First-principles data

According to LAK on r2SCAN geometries, an O atom (bonded to 2 In and 1 Ga; 3.94 Å from the defect) at interstitial H (charge +1; as a hydroxyl; nearest metals In at 2.6 Å, In at 2.6 Å, Ga at 2.8 Å, Zn at 3.4 Å and In at 3.5 Å) in a-InGaZnO4 (low density, 4.75 g/cc) (remark: such values missed their lab check; a learned potential made the glass) has a ¹⁷O quadrupolar coupling constant C_Q of 4.61 MHz. According to ωB97M-V//PBE0-D3(BJ), the gas-phase reaction SiCl4 + H2O → SiCl3(OH) + HCl (remark: not checked against measurements; the barrier from the reactants' complex may be much higher) has a single-step enthalpy barrier at 298 K from separated reactants of 86.3 kJ mol⁻¹, a one-step Gibbs activation energy at 298 K and 1 bar with respect to the free reactants of 126 kJ mol⁻¹, a one-step Gibbs activation energy at 500 K and 1 bar with respect to the free reactants of 154 kJ mol⁻¹ and a one-step Gibbs activation energy at 700 K and 1 bar with respect to the free reactants of 182 kJ mol⁻¹. According to r2SCAN+rVV10, tetragonal (P4mm) KNbO3(001) sandwiched between short-circuited Ag(001) electrodes (17 cation planes thick, ending in KO, fcc Ag strained to fit the film, abrupt single-domain model) (remark: not checked against measurements; carriers spilled into the film in r2SCAN+rVV10, so barriers and fields reflect a pinned band edge, not the interface) has a zero-field polarization P_z of the local structure in the middle of the film of 20.8 μC/cm². According to r2SCAN+rVV10, ZrCl4 on the 2×1 reconstructed Si(100) surface terminated by one F per dimer atom (coverage 0.85 per nm², intact) (remark: at best metastable, as a reacted form is lower in r2SCAN+rVV10) has a deformation energy of the surface of 0.12 eV, a distortion energy of the adsorbate, E_dist,ads of 0.09 eV, an interaction energy between the distorted adsorbate and distorted surface of -0.89 eV, a nonlocal vdW term of the adsorption energy of -0.47 eV, a ΔZPVE upon adsorption of 0.02 eV and a harmonic wavenumber of the highest-frequency adsorbate mode of 419 1/cm. According to PBE0-D3(BJ)/SMD//B3LYP-D4 with no outer waters, the complexation reaction [Ge(OH)4] + C2H5NO2 ⇌ [Ge(C2H4NO2)(OH)3] + H2O in aqueous medium (ligand, in any protonation state: acetohydroxamate) (remark: not checked against measurements, and ωB97M-V/SMD's mean absolute error on binding constants is 8.1 log units) has a log10 equilibrium constant (25 °C) of 1.9. At the harmonic transition-state theory on r2SCAN+rVV10//rev-vdW-DF2 level, the reaction Al(CH3)3* + WCl5* → Al(CH3)3Cl* + WCl4* on W(110) (remark: the same calculation in rev-vdW-DF2 missed its lab check on barriers; only an estimate, as no saddle converged) shows a log10 k_fwd (s⁻¹ per site, unit coverages) at 200 °C of 10.3, a log10 k_fwd (s⁻¹ per site, unit coverages) at 300 °C of 10.8 and a log10 k_fwd (s⁻¹ per site, unit coverages) at 400 °C of 11.2. According to r2SCAN+rVV10 on rev-vdW-DF2 geometries, an ordered monolayer of the phosphonic acid C6H7O3P (R-PO(OH)2 → RPO3H* + H*, R = phenyl, H* on a surface anion) on bare Cu2O(111) (4.84 molecules per nm², 3 per cell) (remark: not checked against measurements; a non-stoichiometric surface may be more stable; not every molecule is bonded to the surface; protons moved, so the layer isn't quite the equation's product; includes a rearrangement of the surface) has a grafting energy per molecule from the vapour onto the ungrafted surface (favourable when negative) of -2.43 eV. According to ωB97M-V//ωB97X-D3(BJ), the gas-phase dissociative ionization e⁻ + GaMe2(acac) → GaMe2 + acac⁺ (rearranged) + 2 e⁻ (acac: acetylacetonato) (remark: not checked against measurements) has a reaction threshold energy from thermochemistry at 0 K of 12.95 eV. According to PBEsol (partly with r2SCAN force constants) + T-matrix and Boltzmann transport, Fe_Ga in corundum-type Ga2O3 (neutral, 5 unpaired electrons, 1e20 defects/cm³) (remark: the same calculation in r2SCAN missed its lab check; leaves out scattering by the defect's spin or reorientation) has a mean phonon-defect scattering rate τ⁻¹ at a frequency of 1.5 THz of 0.046 ns⁻¹, a mean phonon-defect scattering rate τ⁻¹ at a frequency of 2 THz of 0.15 ns⁻¹, a mean phonon-defect scattering rate τ⁻¹ at a frequency of 3 THz of 1.0 ns⁻¹, a mean phonon-defect scattering rate τ⁻¹ at a frequency of 4 THz of 4.2 ns⁻¹, a mean phonon-defect scattering rate τ⁻¹ at a frequency of 6 THz of 2.5 ns⁻¹ and a mean phonon-defect scattering rate τ⁻¹ at a frequency of 8 THz of 10 ns⁻¹. At the rev-vdW-DF2//r2SCAN+rVV10 level, tricarbonyl(trimethylenemethane)ruthenium adsorbed on a full inhibitor layer of 2,2,6,6-tetramethyl-3,5-heptanedione (enol) (bound by Hthd + OH* → C11H19O2* + H2O; 1.4 per nm²) on amorphous SiO2 with 4.1 OH/nm² (1.45 nm² cell) (remark: not checked against measurements; one patch of a glass that a learned potential made; the reference layer relaxed to a lower form; the slab has a lower form) shows a molecular adsorption energy (negative if bound) of -0.50 eV. At the r2SCAN with HSE06 band edges level, Ni on In's site in bixbyite In2O3 (Ia-3) (on the 8a site with 6 O neighbours at a mean 2.18 Å, in the growth that favours it most, with chemical potentials relative to the elements of -1.31 eV for Ni and -2.98 eV for In) (remark: not checked against measurements) shows an E_f(q = +1, E_F = E_VBM) of -0.55 eV, an E_f(q = 0, E_F = E_VBM) of 1.15 eV, an E_f(q = -1, E_F = E_VBM) of 3.21 eV and a formation energy with the Fermi level at midgap of 0.76 eV. At the HSE06 hybrid DFT level, interstitial Ta in β-Si3N4 (P63/m) (charge +3, spin 1, about S6 symmetry, nucleus: Si with 4 N at 1.71 to 1.80 Å, 3.48 Å from the atom with the most spin, mean of 6 alike) (remark: the isotropic part lacks core polarization) shows an eigenvalue of A(²⁹Si) closest to zero of -7.21 MHz, a median-magnitude eigenvalue of A(²⁹Si) of -7.40 MHz and a ²⁹Si HF tensor principal value A_ii (largest in magnitude) of -9.18 MHz. According to HSE06 hybrid DFT, B2 RhY (Pm-3m) (r2SCAN structure) has a resistivity–mean free path product, constant-λ approximation of 14.9 ×10⁻¹⁶ Ω m². According to r2SCAN meta-GGA, an In atom (bonded to 5 O; 3.50 Å from the defect) at interstitial H (charge -1; as a hydroxyl; nearest metals Ga at 2.5 Å, In at 2.6 Å, Ga at 2.8 Å, In at 3.2 Å and In at 3.3 Å) in a-InGaO (In:Ga = 1:1) (remark: not checked against measurements; a learned potential made the glass; metals trap two of the electrons, and in HSE06 such forms are almost never as stable as charge +1; without the cell's charged background, about 0.2 eV higher per unit of positive charge; with the core hole its sign may differ) has an initial-state In 1s core-level binding energy shift relative to the In average in the defect-free film of -0.26 eV and an initial-state In 1s core-level binding energy shift relative to the same atom in the defect-free structure of -0.04 eV. According to DFT (PBEsol), TiRe (Pm-3m) (r2SCAN structure) has an areal ballistic conductance for transport normal to the (001) plane of 1.22 ×10¹⁵ S/m², an areal ballistic conductance for transport normal to the (110) plane of 1.18 ×10¹⁵ S/m² and an areal ballistic conductance for transport normal to the (111) plane of 1.19 ×10¹⁵ S/m². At the LAK on r2SCAN geometries level, an O atom (bonded to 3 In and 1 Ga; 3.62 Å from the defect) at an O vacancy (charge +2; the missing O was bonded to 2 In and 2 Zn; nearest metals Zn at 2.2 Å, Zn at 2.4 Å, In at 2.5 Å, In at 2.7 Å and Ga at 2.9 Å) in a-InGaZnO (In:Ga:Zn = 2:1:1) (remark: such values missed their lab check; a learned potential made the glass; includes a lasting rearrangement of the glass; the sign means little, as η is near 1) shows a ¹⁷O quadrupolar coupling constant C_Q of -1.92 MHz. At the transition-state theory on r2SCAN+rVV10 level, the reaction C2H3O2* + H2 → AcOH + H* at a full inhibitor layer of acetic acid (bound by AcOH → C2H3O2* + ½ H2; 7.6 per nm²) on bare Ru(0001) (1.57 nm² cell, gas at 10 Pa) (remark: this method missed its lab check on layers' densities and losses) shows a log10 of the reverse rate constant in s⁻¹ at 250 °C of 8.6, an Arrhenius activation energy for desorption of the gaseous product at 250 °C of 1.02 eV, a log10 A (s⁻¹) for desorption of the gaseous product at 250 °C of 19.2, a log10 k in s⁻¹ for the product desorption step at 250 °C of 9.5 and a log10 γ (γ = reaction probability per collision) at 250 °C of -15.2. At the vdW-DF2 level, thiophene adsorbed on TiN(111), with a full layer of NH in the places of the next N (coverage 1.08 per nm², intact) (remark: not checked against measurements; an idealized termination) shows an adsorption energy E_ads (negative = exothermic) of -0.39 eV. According to DD-RSH-CAM, Ta_Ba in tetragonal TiBaO3 (remark: the perfect host is probably unstable at 0 K; this charge state isn't settled) has a d_NN(Ta–O) at q = +3 of 1.89 Å, an off-center displacement of Ta (charge state +3) of 0.98 Å, a d_NN(Ta–O) at q = +2 of 1.90 Å and an off-center displacement of Ta (charge state +2) of 0.99 Å. At the rev-vdW-DF2//r2SCAN+rVV10 level, the reaction Ru(dmbd)(CO)3 → Ru(dmbd)(CO)2* + CO* (Ru(dmbd)(CO)3 = tricarbonyl(2,3-dimethylbutadiene)ruthenium) on bare C54 TiSi2(001) surface (1.57 nm² cell) (remark: not checked against measurements; other bonds change too; the slab has a lower form) shows a reaction energy to the adsorbed products, relative to the separated reactants of -2.98 eV. According to RPBE//r2SCAN+rVV10, the reaction N(surface) + 3 HCl(g) → 3 Cl(surface) + NH3(g) on initially clean GaN(10-10) with 2.0 nm⁻² of N replaced, each by 3 Cl (0.99 nm² cell) (remark: not checked against measurements) has an avg. reaction energy, zero to current coverage of -3.16 eV and a coverage-averaged reaction energy, 1.0 nm⁻² → this coverage of -2.84 eV. At the rev-vdW-DF2 level, CH3N(CH3)CH2CHN(C)CH3 on the Al/Co-terminated (110) surface of CoAl shows a net QTAIM charge on the adsorbate of -0.94 e, an adsorbate-induced work function change, one adsorbate per 0.91 nm² of -1.70 eV and a highest adsorbate normal-mode frequency (harmonic approximation) of 3046 1/cm. According to r2SCAN meta-GGA, vacancy-compensated Cd-doped HfO2 in the antipolar Pbca structure, 3.12% Cd on cation sites, 1.56% V_O on O sites (stress-free, one quasi-random Hf31CdO63 cell) (remark: not checked against measurements) has a total energy difference with respect to the polar Pca2_1 polymorph of -14.6 meV per formula unit. At the r2SCAN meta-GGA level, Si-doped o-ZrO2 (Pca2₁) at 12.5% of the cation sites, with the dopants layered in successive adjacent cation planes perpendicular to a (stress-free, Zr28Si4O64 cell) shows a mean static dielectric constant at fixed strain of 28.1, a static dielectric constant along the long a axis at fixed strain of 20.6, an ε_22^S (static) of 28.6 and a κ along the polar axis c (static, fixed strain) of 35.1. At the DFT (PBEsol) level, layered hexagonal Al0.67Sc0.33N doped with 16.7 cat% Ga, held flat (clamped to the wurtzite phase's (0001) plane at +2% biaxial strain, one quasi-random Al24Sc16Ga8N48 cell) (remark: not checked against measurements) shows a ΔE relative to the wurtzite film of 121.4 meV per formula unit. According to r2SCAN+rVV10, one Ni atom on suspended graphene containing a single C vacancy (at the transition state for passing through) has an atom-to-midplane distance of the sheet of 0.13 Å, a Bader charge of Ni of 0.55 e, a local magnetic moment on the Ni atom from Hirshfeld partitioning of 0.00 Bohr magnetons, a N↑ − N↓ of 0 Bohr magnetons, a shortest nickel–carbon distance of 1.69 Å and a distortion energy of the sheet of 1.47 eV. According to RPBE on rescaled rev-vdW-DF2 geometries, Pt substituting for one Ru atom at a depth of 2.1 Å in Al/Ru-terminated RuAl(110) (remark: the same calculation in rev-vdW-DF2 missed its lab check on pure metals) has a ΔE_sub (Pt from Pt(s), Ru to Ru(s)) of -1.22 eV and an E_seg (vs. equivalent site 4.2 Å deep, negative when this site is preferred) of 0.07 eV. According to r2SCAN-D4/SMD//B3LYP-D4, Si–Si bond cleavage in the SiGe cluster model SiH(GeH3)2-SiH3 by OH⁻ in aqueous solution (3 further explicit waters, etchant at 1 mol/L, associative path) (remark: this method missed its lab check; in ωB97M-V/SMD it lies below a neighboring minimum, so is no barrier from that side) has a ΔG(TS3, H transfer) vs. separated reactants at 25 °C of 38.3 kJ mol⁻¹. At the B3LYP-D4/C-PCM level, the first transition structure for hydrolytic Si–O bond scission aided by HF in SiF3-OSiH3 (a molecular model of SiO2) in aqueous medium (3 further explicit waters, etchant at 1 mol/L, associative path; at this point: Si-O forms) shows a silicon–oxygen separation along the bond to the leaving group of 1.583 Å, an imaginary-mode frequency ν_i (magnitude) of 49 1/cm, an incipient Si–O bond length of 2.531 Å and an angle between the forming bond and the leaving-group bond of 78 °. At the rev-vdW-DF2//r2SCAN+rVV10 level, the reaction H2 → H* + H* (dissociative adsorption) on clean (111) surface of Rh (0.99 nm² cell) (remark: not checked against measurements; its electronic state is in doubt; r2SCAN+rVV10's magnetism here may be an artefact) shows an adsorption energy prior to reaction, negative for binding of -0.45 eV and an energy of the product relative to the separated reactants of -1.01 eV. At the r2SCAN+rVV10//rev-vdW-DF2 level, the TiBr4 + AlI2 → AlBrI2 + TiBr3 reaction with all species adsorbed on Al-terminated Al3Ti(110) (remark: this method puts whole depositions too far uphill; may include the slab's own magnetism; the program warned about an electronic state) shows a surface reaction energy ΔE, each adsorbate in its own cell of 0.10 eV. According to ωB97M-V/C-PCM//B3LYP-D4, the Ge-H cleavage reaction between the HF2⁻ anion and SiGe in aqueous media (cluster model: Ge(SiH3)2(OH)-H) (3 further explicit waters, etchant at 1 mol/L, direct path with no adduct) (remark: this method missed its lab check) has a ΔG_RC relative to isolated reactants (T = 25 °C) of 22.3 kJ mol⁻¹, a ΔG(separated reactants → TS) at 25 °C for Ge–H rupture accompanied by Ge–F formation and H transfer of 110.7 kJ mol⁻¹ and a ΔG of the product complex vs. separated reactants (25 °C) of -10.1 kJ mol⁻¹.